* SiC (P63mc), interstitial C at the threading edge (a-type) dislocation, 4H polytype, Burgers vector 1/3⟨11-20⟩, line along [0001], glide plane (1-100), lowest core structure found, one defect per 10.1 Å of line: DFT (r2SCAN) (remark: this method missed its lab check in Si; may not be converged with the cell's size; a better reconstructed core would probably bind less; may include the metastable core's own relaxation) binding energy to the dislocation (positive if they attract, charge 0) 8.37 eV, binding energy to the dislocation (positive if they attract, charge +1) 8.01 eV
* silicon (No. 227), He on an interstitial site at the Frank sessile partial dislocation of interstitial type, Burgers vector 1/3⟨111⟩, line along ⟨110⟩, fault plane (111), core structure: 5/7 ring, with every atom fourfold, one defect per 15.4 Å of line: HSE06 on r²SCAN geometries (remark: the same calculation in r2SCAN missed its lab check) binding energy to the dislocation (positive if they attract, charge 0) 0.37 eV